Simulation summary

Compound & Symmetry & Method & Electron density of states mass [m_e] & Effective density of conduction states at 300 K [per cm³] & Distance to the next conduction band [eV] & Hole mass [m_e] & Hole density of states mass [m_e] & Effective density of valence states at 300 K [per cm³] \\
\hline
cubic intermetallic TiAuAl & F-43m, cubic & r2SCAN meta-GGA & 1.8 & 6.2e+19 & 0.16 & 2.1 & 11 & 8.6e+20 \\
AgScTe2 & P2/m & r2SCAN+rVV10 & 0.59 & 1.1e+19 & 0.26 & 0.31 & 0.43 & 7e+18 \\